Calculated properties

Crystal; Space group; System; Functional; Remark; Volume [Å³/atom]
RhPS; #198; -; r²SCAN-L; -; 15.3
elpasolite Cs₂KAlF₆; -; -; DFT (r2SCAN); -; 17.4
Sc₂TiSe₄; #65; -; DFT (r2SCAN); doubtful; 22.2
Zr2SiAsTe2; P-4m2; +1.5% biaxial strain in the (001) plane; BEEF-vdW; -; 24.5
AlPSiS; P3m1; -; rVV10; -; 21.7
Cs₂SrCaI₆; #225; -; DFT (PBEsol); -; 47.9
ZrCoNi4; F-43m; at 2.5 GPa; DFT (r2SCAN); -; 12.2
Bi₂AlGaO₆; #8; -; TM; doubtful: the cell isn't fully relaxed; 12.2
Mg3ZnO4; P-43m; -; DFT (r2SCAN); -; 11.8
Sc₂GaAlN₄; #10; -; DFT (PBEsol); -; 10.0
Ru2CdAl3; Cmmm; -; DFT (PBEsol); -; 14.4
TaMo₃N₄; #164; -; optB88-vdW; -; 10.4